Computed values

Crystal & Space group & Case & Method & Result & measured \\
\hline
K$_{3}$Ta$_{3}$O$_{6}$(BO$_{3}$)$_{2}$ & P-62m & - & r2SCAN meta-GGA & density 5.54 g/cm³; energy above competing phases -16 meV/atom; cohesive energy 6.51 eV/atom & density = 5.61 g/cm³ (single crystal, measured density) \\
pyrite-type RuSe$_{2}$ & - & - & HSE06 hybrid DFT & highest vibration at Γ, without the longitudinal shift, in HSE06 296 cm⁻¹; strength of the strongest infrared line in HSE06 518 km/mol per formula unit; strength per volume of all the infrared lines in HSE06 12.00 km/mol per Å³; share of the strongest infrared line in the strength of all, in HSE06 83 %; frequency of the strongest infrared line in HSE06 296 cm⁻¹ & - \\
Mo$_{2}$SiSe$_{4}$S$_{2}$ & P-3m1 & - & HSE06+D3 & computed band gap 0.7 eV & - \\
Cs4ZnBeSn2Te8 & Cc & - & r2SCAN meta-GGA & shear modulus 8 GPa; Young's modulus 21 GPa & - \\
zinc-blende LiF & F-43m & temperature: 300, grain: 20 & r²SCAN+rVV10 & lattice thermal conductivity in its best direction at 300 K by the Boltzmann equation in r2SCAN 36.45 W/(m K); mean lattice thermal conductivity with one isotope of each element at 300 K by the Boltzmann equation in r2SCAN 36.84 W/(m K); share of the heat-carrying phonons' scattering that is by four-phonon collisions at 300 K by the Boltzmann equation in r2SCAN 9.0 %; free path beyond which half of the heat is carried at 300 K by the Boltzmann equation in r2SCAN 17.4 nm; lattice thermal conductivity along a at 300 K by the Boltzmann equation in r2SCAN 36.45 W/(m K); lattice thermal conductivity along b at 300 K by the Boltzmann equation in r2SCAN 36.45 W/(m K) & LiF (Fm-3m): thermal conductivity = 11.7 W/(m K) (single crystal, 307 K, vacuum grown) \\
NiSi$_{3}$P$_{4}$ & Pmn2$_{1}$ & - & Meep, on r²SCAN with the gap of HSE06 & wire-grid extinction ratio at 365 nm 48.3 dB; wire-grid transmittance at 365 nm 60 % & - \\
M-fergusonite LuNbO$_{4}$ & - & - & r2SCAN meta-GGA & density 7.75 g/cm³; energy above competing phases -105 meV/atom; cohesive energy 7.11 eV/atom & - \\
lithium iron rhodium oxide (LiFe$_{2}$Rh$_{3}$O$_{8}$) & R-3m & - & r²SCAN+U & density 6.20 g/cm³; energy above competing phases 13 meV/atom & - \\
Zr$_{8}$Ta$_{3}$SbO$_{26}$ & C2 & - & r2SCAN meta-GGA & volume 11 Å³/atom & - \\
niobium vanadium germanide (Nb$_{2}$VGe$_{2}$) & P4/mbm & - & DFT (PBEsol) & energy of formation -0.4 eV/atom & - \\
ZnTiN2 & P3m1 & - & r²SCANh & energy of formation -1.1 eV/atom & - \\
Ba-Pt-Bi compound Ba$_{4}$PtBi$_{2}$ & I-42d & temperature: 600, bands: hse06, carriers: electrons, doping: 19 & strained cells' stresses (r²SCAN+rVV10) & longitudinal modulus, as AMSET was given it 47 GPa & - \\
LiMgMn$_{2}$GeAs & P4/nmm & - & r2SCAN meta-GGA & shear modulus 39 GPa; Young's modulus 95 GPa & - \\
Cu5O2(AsO4)2 & P-1 & - & r²SCAN+U, with HSE06's ε∞ & static permittivity 9 & - \\
GeSbSe & Pnna & temperature: 600, bands: hse06, doping: 19 & Boltzmann transport with scattering in proportion to the density of states (r²SCAN's bands fitted to HSE06's, with spin-orbit coupling) & Seebeck coefficient with 10¹⁹ electrons per cm³ at 600 K, with scattering in proportion to the density of states -203 μV/K; Seebeck coefficient with 10¹⁹ holes per cm³ at 600 K, with scattering in proportion to the density of states 443 μV/K & - \\
Li4CdP2 & Cc & - & r²SCAN+rVV10 & net moment 0.0 μB/atom & - \\